cubic Sn2Ni (space group Fm-3m, no. 225), neutral Sn interstitial, 24-atom supercell
functional: DFT-PBEsol
remark: doubtful
near-Fermi-level density of states (DOS, window half-width ≈ 0.4 eV): 0.496 states/eV per atom

xieite (Cr2FeO4)
functional: DFT (r2SCAN)
near-Fermi-level density of states (DOS, window half-width ≈ 0.4 eV): 0.209 states/eV per atom
maximum spin magnetic moment on a single atom: 3.583 μ_B

tetragonal WHf2Si2 (space group P4/mbm, no. 127), (101) face, 13.0 Å thick film
functional: r2SCAN+rVV10+SOC
near-Fermi-level density of states (DOS, window half-width ≈ 0.2 eV): 0.418 states/eV per atom

monoclinic FeCaO2Cl (space group C2/m, no. 12)
functional: DFT-PBEsol
remark: not the ground state
magnetization M: 0.77 Bohr magnetons per atom